DFT results

RuTi [Pm-3m], V_Ti–N complex, N coordinated by 1 Ru and 4 Ti, one Ru atom displaced from its own site onto the Ti sublattice | r²SCAN | d_min(N-Ru) 2.01 Å | d_min(N-Ti) 2.02 Å | distance from N to the nearest ideal Ru lattice site (vacant) 1.32 Å